First-principles data

DFT-PBEsol predicts that CdGePSb (No. 160) has a min. optical phonon freq. at Γ (imag. as negative) of 26.74 cm⁻¹.
MACE-MPA-0 (machine-learned potential) gives Mn3Na2NbO8 (No. 166) (remark: not the ground state) a min. optical phonon freq. at Γ (imag. as negative) of -324.3 cm⁻¹.